compound  symmetry  system  functional  remark  result
Ga2In6O8Pt  Fm-3m, no. 225  -  LDA  -  volume 14 Å³ per atom
SrPd12  Immm  Cu substituting for Pd (site 2 of 3), 1 in 24  PBEsol  doubtful: it relaxed to a cell whose proportions differ from the given one's by over 8%  density of states within about 0.4 eV of the Fermi level 1.253 states/eV per atom
FeRuScZr(1 1 0) surface  F-43m, no. 216  4.5 Å film  PBEsol+DMFT  -  largest lasting moment of a d shell in the paramagnet 1.393 μB; largest instantaneous moment of a d shell 2.124 μB; mass enhancement of the quasiparticles 2.076
HfSn3S6Se2  Pm  neutral Sn vacancy (next to 6 S), 24-atom cell  HISS  -  calculated widest gap near the Fermi level 1.125 eV; calculated gap between filled and empty levels 1.125 eV